{"formula": "CoOs(NH3)6(SCN)6", "sg": "P-1", "xc": "r2SCAN+rVV10", "mean electron effective mass [electron masses]": 47.00}
{"formula": "LuPa2O6", "sg": "Immm", "xc": "DFT (r2SCAN)", "plasma frequency [eV]": 1.34, "rms Fermi velocity [×10⁵ m/s]": 1.67, "resistivity times mean free path [×10⁻¹⁶ Ω m²]": 47.0, "lowest plasma frequency [eV]": 0.90, "highest plasma frequency [eV]": 1.84, "resistivity times mean free path along best axis [×10⁻¹⁶ Ω m²]": 25.4}
{"formula": "K2TiMo3O12", "sg": "R-3m", "xc": "r2SCAN + SOC", "valence spin splitting [meV]": 0.00, "valence spin splitting coefficient α [eV Å]": 0.00, "conduction spin splitting [meV]": 0.00, "conduction spin splitting coefficient α [eV Å]": 0.00}
{"formula": "CrTeSe", "sg": "C2/m", "xc": "r2SCAN+rVV10", "electrons per atom (filled shells, Cr 3d)": 4.9, "band centre from the Fermi level (filled shells, Cr 3d) [eV]": -1.84, "electrons per atom (filled shells, Te 5s)": 1.8, "band centre from the Fermi level (filled shells, Te 5s) [eV]": -10.88, "electrons per atom (filled shells, Te 5p)": 4.2, "band centre from the Fermi level (filled shells, Te 5p) [eV]": -2.44}
{"formula": "Sb2S3", "sg": "C2/m", "xc": "r2SCAN+rVV10", "mean Bader charge (Sb) [e]": 1.23, "mean Bader charge (S) [e]": -0.82}
{"formula": "Cs2MnI6", "sg": "Fm-3m", "xc": "r2SCAN+U+rVV10", "nearest neighbours (Mn–I) [Å]": 2.77, "nearest neighbours (Cs–I) [Å]": 4.00}
{"formula": "LaAlSi", "sg": "P-6m2", "xc": "DFT (r2SCAN)", "states at the Fermi level [per eV per atom]": 0.23}
{"formula": "Nb2WRh", "sg": "P4/mmm", "xc": "DFT (r2SCAN)", "computed band gap with spin-orbit coupling [eV]": 0.00}
{"formula": "Ba2SnGe", "sg": "Amm2", "xc": "DFT (r2SCAN)", "formation energy [eV per atom]": -0.77}
{"formula": "C12H20O4", "sg": "P21", "xc": "r2SCAN+rVV10", "volume [Å³ per atom]": 7.5}
{"formula": "In5GaSn", "sg": "Imma", "xc": "DFT (r2SCAN)", "states at Fermi level with spin-orbit coupling [per eV per atom]": 0.47}
{"formula": "Co2NiGa3", "sg": "P-3m1", "xc": "DFT (r2SCAN)", "states at the Fermi level [per eV per atom]": 0.26}
{"formula": "Hf5VN6", "sg": "C2/m", "xc": "DFT (r2SCAN)", "shear modulus [GPa]": 168, "Young's modulus [GPa]": 417, "Poisson ratio": 0.24, "density [g/cm³]": 12.6, "hydrostatic bulk modulus [GPa]": 268, "universal anisotropy index": 0.34}
{"formula": "Y6AuTe2", "sg": "Pnma", "xc": "r2SCAN+rVV10", "states at the Fermi level per eV per atom of its element (Y 4d)": 0.78, "states at the Fermi level per eV per atom of its element (Au 5d)": 0.088, "states at the Fermi level per eV per atom of its element (Te 5s)": 0.011, "states at the Fermi level per eV per atom of its element (Te 5p)": 0.050}
{"formula": "Li2(NH3)8Te2", "sg": "P-1", "xc": "r2SCAN+rVV10 shifted to the HSE06 gap", "computed onset above band gap [eV]": 0.10, "onset of direct absorption at 10 per μm [eV]": 4.89, "direct absorption at 589 nm [per μm]": 0.00, "efficiency of an ideal solar cell 0.5 μm thick by direct absorption [%]": 7.0}
{"formula": "FrGdGeS4", "sg": "P212121", "xc": "r2SCAN+rVV10", "field gradient Vzz (Ge) [×10²¹ V/m²]": -2.78, "field gradient's asymmetry (Ge)": 0.81, "quadrupole coupling size (Ge) [MHz]": 13.2, "highest NQR line (Ge) [MHz]": 2.07}
{"formula": "Rb4CuCo2O7", "sg": "P-1", "xc": "r2SCAN+U", "electrons per atom (filled shells, Rb 4p)": 6.0, "band centre from the valence band top (filled shells, Rb 4p) [eV]": -9.75, "electrons per atom (filled shells, Cu 3d)": 9.3, "band centre from the valence band top (filled shells, Cu 3d) [eV]": -3.34, "electrons per atom (filled shells, Co 3d)": 6.7, "band centre from the valence band top (filled shells, Co 3d) [eV]": -5.02}
{"formula": "CaC4O4", "sg": "I4_1/amd", "xc": "DFT (r2SCAN)", "hole mass (in the ab plane) [m_e]": 4.2, "hole mass (along c) [m_e]": 4.0}
{"formula": "Be2Sn2As3P", "sg": "C2", "xc": "DFT (r2SCAN)", "distance to the next valence band [eV]": 0.01}
{"formula": "Sr2AuO2Cl", "sg": "R-3m", "xc": "DFT (r2SCAN)", "computed least direct gap with spin-orbit coupling [eV]": 2.81}
{"formula": "Ca4DyO(BO3)3", "sg": "Cm", "xc": "DFT (r2SCAN)", "bulk modulus [GPa]": 110}
{"formula": "K2Mn(SeO4)2·2H2O", "sg": "P-1", "xc": "r2SCAN+U", "nearest neighbours (H–O) [Å]": 0.98, "nearest neighbours (Se–O) [Å]": 1.63, "nearest neighbours (Mn–O) [Å]": 2.16, "nearest neighbours (K–O) [Å]": 2.75}
{"formula": "Cr5MnSi2", "sg": "P-4m2", "xc": "DFT (r2SCAN)", "shear modulus [GPa]": 143, "Young's modulus [GPa]": 316, "Poisson ratio": 0.10, "density [g/cm³]": 6.66, "hydrostatic bulk modulus [GPa]": 133, "universal anisotropy index": 0.04}
{"formula": "LiYO2", "sg": "Pnma", "xc": "r2SCAN + SOC", "valence spin splitting [meV]": 0.00, "valence spin splitting coefficient α [eV Å]": 0.00, "conduction spin splitting [meV]": 0.00, "conduction spin splitting coefficient α [eV Å]": 0.00}
{"formula": "La5PtSe4", "sg": "I4/mmm", "xc": "r2SCAN+rVV10", "bulk modulus [GPa]": 76}
{"formula": "ZnC2O4", "sg": "P2_1/c", "xc": "DFT (r2SCAN)", "bulk modulus [GPa]": 55}
{"formula": "Sc3Co2NiSn3", "sg": "P-62m", "xc": "DFT (r2SCAN)", "states at the Fermi level [per eV per atom]": 0.46}
{"formula": "LaRh2Zn2B", "sg": "P4/mmm", "xc": "DFT (r2SCAN)", "remark": "metallic, and in good metals electrons carry most of the heat", "electronic thermal conductivity by Wiedemann Franz at 300 K [W/(m K)]": 36, "bulk over shear modulus": 1.65, "longitudinal sound speed [km/s]": 5.43, "transverse sound speed [km/s]": 3.14, "mean sound speed [km/s]": 3.49, "Debye temperature [K]": 409, "minimum lattice thermal conductivity [W/(m K)]": 1.0}
{"formula": "Cu6TiMoSe8", "sg": "P-42m", "xc": "DFT (r2SCAN)", "permittivity at 633 nm (ε1)": 8.7, "permittivity at 633 nm (ε2)": 4.1}
{"formula": "Ca2Ni2Ga3", "sg": "C2/m", "xc": "DFT (r2SCAN)", "permittivity at 633 nm (ε1)": -0.52, "permittivity at 633 nm (ε2)": 15}
{"formula": "Ag6AtCl5", "sg": "C2/m", "xc": "DFT (r2SCAN)", "mean Bader basin volume (Ag) [Å³]": 19.9, "mean Bader basin volume (At) [Å³]": 35.7, "mean Bader basin volume (Cl) [Å³]": 24.1}
{"formula": "Sc6AsS4", "sg": "Cmcm", "xc": "DFT (r2SCAN)", "mean Bader charge (Sc) [e]": 1.47, "mean Bader charge (As) [e]": -2.14, "mean Bader charge (S) [e]": -1.67}